When HgTa4O11 (mercury tantalum oxide) [Ima2] is calculated with HSEsol, the calculated energy band gap is 4.58 eV. We ran HSE06 on MoOCl3 [P-421m] and found that its calculated energy band gap is 2.39 eV. When K3Cu5Te4 (potassium copper telluride) [P-3m1] is calculated with HSE06+D3, the calculated energy band gap is 1.06 eV. When Sr3N2 (strontium nitride) [R-3c] is calculated with r2SCAN, the calculated energy band gap is 0.57 eV. We ran HSE06 on Cd2Zn5Fe2S10 (cadmium zinc iron sulfide) [Pma2] and found that its calculated energy band gap is 1.50 eV. When Tl2Ni2O7 (thallium nickel oxide) [Fd-3m] is calculated with r2SCAN, the calculated energy band gap is 1.07 eV. When full-Heusler AuBa2Sb is calculated with DD-r2SCANH with spin-orbit coupling, the calculated energy band gap is 1.04 eV. We ran HSE06 on BiGaO3 (bismuth gallium oxide) [Pcca] and found that its calculated energy band gap is 3.08 eV. When LiNbO3-type TiNiO3 is calculated with r2SCAN+U, the calculated energy band gap is 3.07 eV. We ran HSE06 on Fe3TcO8 (iron technetium oxide) [C2] and found that its calculated energy band gap is 1.28 eV. When Al3C [R-3m] (no spin) is calculated with r2SCAN, the calculated energy band gap is 0.00 eV. When Cu2GeSb2S6 [P-42c] is calculated with HSE06, the calculated energy band gap is 1.81 eV.